Calculated properties

Compound & Symmetry & Case & Theory & Remark & Result \\
\hline
second intermediate in the aqueous cleavage of the Si-O bond of Si(OH)F₂-OSiH₃ (a cluster model of SiO₂) by acid hydrolysis with H₃O⁺ & - & 4 further explicit waters, etchant at 1 mol/L, associative path; at this point: adduct & B3LYP-D4/C-PCM & - & Si–O distance to the leaving group 1.652 Å \\
amorphous In-Zn oxide (In:Zn = 5:1) & - & O atom (neighbours In at 2.07 Å (which has 5 O), In at 2.07 Å (5 O), In at 2.14 Å (5 O)), defect-free, quenched sample 2, 1 eV broadening, energy scale calibrated to ZnO's measured peak & LAK with a full core hole on r2SCAN geometries & not checked against measurements; a learned potential made the glass & O K-edge absorption cross section at the 1st of 3 peaks 1.03 Mb; absolute height of the 2nd of 3 peaks in the oxygen K-edge absorption spectrum 0.79 Mb; O K-edge XANES intensity at the top of peak 3 of 3 (as a cross section) 0.43 Mb \\
luzonite AlGa₃As₄ & P-43m & Na on the Ga site, chemically ordered alloy & r²SCAN & - & net atomic charge of Na from Bader analysis, defect charge state 0 0.79 e; net atomic charge of Na from Bader analysis, defect charge state -1 0.79 e; net atomic charge of Na from Bader analysis, defect charge state -2 0.78 e \\
Ir_Ti defect 1.3 Å beneath the Al-terminated (110) surface of Al₃Ti & - & - & rev-vdW-DF2 & this method missed its lab check on pure metals & substitutional energy of Ir at the Ti site (μ_Ir and μ_Ti from the pure solids) -0.27 eV; segregation energy relative to the equivalent site 4.0 Å below the surface (negative if this site is favored) 0.02 eV \\
gas-phase reaction WBr₃Cl₂ + HCl → WBr₂Cl₃ + HBr & - & - & ωB97X-D3(BJ) & - & activation entropy at 298 K and 1 bar relative to the separated reactants on the doublet surface -158.6 J/(mol K); ΔZPE‡ (doublet, relative to separated reactants) -2.9 kJ mol⁻¹ \\
amorphous indium-gallium oxide (1:2 In:Ga) & - & O atom (bonded to 2 In and 1 Ga at 1.79 to 2.23 Å), defect-free, melt-quenched sample 4 & r2SCAN with semicore states & such values missed their lab check; a learned potential made the glass & oxygen-17 quadrupolar coupling C_Q 5.33 MHz \\
bare GaP(110) & - & etch step *GaBr + HBr(g) → *GaBr-Br + H (on 1 P), where Br is shared with Ga (HBr splitting its H-Br bond; once the site has reacted with 1 HBr), 1.25 nm² cell & rev-vdW-DF2//r2SCAN+rVV10 & not checked against measurements & adsorption energy of the reactant in the initial state, negative when bound -0.73 eV \\
monoclinic Al₇GaN₈ & Cm & Pb on the Ga site, chemically ordered alloy & HSE & a charge may not be stable; this method missed its lab check on levels & zero-phonon line for hole capture in charge state 0 3.48 eV; reorganization energy for hole capture by the q = 0 defect 0.85 eV; average phonon energy for hole capture in charge state 0 74 meV; Huang–Rhys factor (lower bound) for hole capture in the 0 charge state 11.5; classical activation barrier to radiationless hole capture at a centre of charge 0 2.01 eV; peak photon energy emitted if hole capture by the 0 charge state is radiative 2.62 eV \\